First-principles data

Ba4ThHf3O12 (P4/mnc), ion: O, by: vacancy, directions: 3
functional: HSE06 (on a learned potential's structures, which DFT didn't relax again where its forces were small, with any size correction from that potential's own relaxations, and in HSE06's lattice)
remark: here with no correction for the supercell's size
Em(V_O) for 3D percolation (HSE06): 0.99 eV